Crystal; Functional; Nearest surface Ir distance from adsorbate Al [angstrom]; Shortest adsorbate-surface Al-Al bond length [angstrom]; Nearest surface Al distance from adsorbate Cl [angstrom]; Longest Al–Cl bond in the adsorbed species [angstrom]
adsorbed AlCl2 on Al/Ir-terminated IrAl(110); rev-vdW-DF2; 2.53; 2.82; 2.58; 2.23